Calculated properties

At the RPBE on rescaled rev-vdW-DF2 geometries level, Al/Sc-terminated Al3Sc(111) with one Al atom 4.9 Å below the surface replaced by S (remark: the same calculation in rev-vdW-DF2 missed its lab check on pure metals) shows a ΔE for host + H2S(g) → host with S replacing one Al + H2(g) + Al(s) of 0.65 eV. According to RPBE//rev-vdW-DF2, the loss of one H atom from adsorbed AlH2Cl to the Al/Ir-terminated IrAl(110) surface, leaving AlHCl* and H* (remark: this method puts whole depositions too far uphill; a bond is so stretched that an adsorbate may be little more than its pieces) has a reaction energy with each species adsorbed separately of -0.25 eV.